DFT results

Calculations on NiCu₃Ag₂ (P-3m1) (+2% uniaxial strain along [0001], other dimensions held) with DFT (PBEsol) yield a density of states within about 0.2 eV of the Fermi level of 0.475 states/eV per atom, an energy relative to the unstrained cell of 3.966 meV/atom and a uniaxial stress, positive in tension of 4.453 GPa.

Calculations on Ir₂B₃ (P6₃/mmc) with r2SCAN meta-GGA yield a density of states within about 0.2 eV of the Fermi level of 0.214 states/eV per atom, a shear modulus (Hill average) of 119.4 GPa, a Young's modulus (Hill average) of 316.6 GPa, an elastic constant C11 of 383.9 GPa, an elastic constant C12 of 224.0 GPa and an elastic constant C13 of 201.7 GPa.